Calculated properties

Q: What does r2SCAN+rVV10 give for zb-ZnO:Ca with Ca on 33.3% of cation sites (unstressed, disorder represented by a single Zn₃₂Ca₁₆O₄₈ quasirandom cell)?
A: The V/N_cation is 26.50 Å3.